Computed values

According to DFT (r2SCAN), lanthanum nitride (LaN2) (C2/c, no. 15) has a states at the Fermi level per eV per atom of its element (La 5d) of 0.14, a states at the Fermi level per eV per atom of its element (La 4f) of 0.20 and a states at the Fermi level per eV per atom of its element (N 2p) of 0.55. At the DFT (r2SCAN) level, MgNi2Ge (P63/mmc) shows a states at the Fermi level per eV per atom of its element (Ni 3d) of 0.61, a states at the Fermi level per eV per atom of its element (Ge 4s) of 0.046 and a states at the Fermi level per eV per atom of its element (Ge 4p) of 0.51. According to DFT (r2SCAN), scandium manganese ruthenium silicide (ScMnRuSi2) (I-4m2, no. 119) has a states at the Fermi level per eV per atom of its element (Sc 3d) of 0.45, a states at the Fermi level per eV per atom of its element (Mn 3d) of 0.26, a states at the Fermi level per eV per atom of its element (Ru 4d) of 0.43 and a states at the Fermi level per eV per atom of its element (Si 3p) of 0.13. According to DFT (r2SCAN), the Sc-Rh-Ga compound Sc2RhGa3 (P63/mmc, no. 194) has a states at the Fermi level per eV per atom of its element (Sc 3d) of 0.42, a states at the Fermi level per eV per atom of its element (Rh 4d) of 0.25, a states at the Fermi level per eV per atom of its element (Ga 4s) of 0.011 and a states at the Fermi level per eV per atom of its element (Ga 4p) of 0.085. At the DFT (r2SCAN) level, the Fe-Ni-Zn compound Fe4Ni15Zn (P4/mmm, no. 123) shows a states at the Fermi level per eV per atom of its element (Fe 3d) of 0.23, a states at the Fermi level per eV per atom of its element (Ni 3d) of 0.49 and a states at the Fermi level per eV per atom of its element (Zn 3d) of 0.011. According to DFT (r2SCAN), the Cu-Ga compound CuGa (C2/m, no. 12) has a states at the Fermi level per eV per atom of its element (Cu 3d) of 0.084, a states at the Fermi level per eV per atom of its element (Ga 4s) of 0.099 and a states at the Fermi level per eV per atom of its element (Ga 4p) of 0.23. At the r2SCAN+rVV10 level, BaZr4S8 (R-3m) shows a states at the Fermi level per eV per atom of its element (Ba 5d) of 0.15, a states at the Fermi level per eV per atom of its element (Zr 4d) of 0.87 and a states at the Fermi level per eV per atom of its element (S 3p) of 0.10. According to r2SCAN+rVV10, La6Te3SeS2 (C2/m, no. 12) has a states at the Fermi level per eV per atom of its element (La 5d) of 0.50, a states at the Fermi level per eV per atom of its element (La 4f) of 0.11, a states at the Fermi level per eV per atom of its element (Te 5s) of 0.002, a states at the Fermi level per eV per atom of its element (Te 5p) of 0.046, a states at the Fermi level per eV per atom of its element (Se 4p) of 0.032 and a states at the Fermi level per eV per atom of its element (S 3p) of 0.025.